Computed values

K2TeI4 [I4/mmm] by hybrid DFT (HSE06) -> calculated bandgap energy 2.4 eV
LaYAgCu [P4mm] by DFT (r2SCAN) -> electronic density of states near the Fermi level (within about 0.2 eV) 0.784 states/eV per atom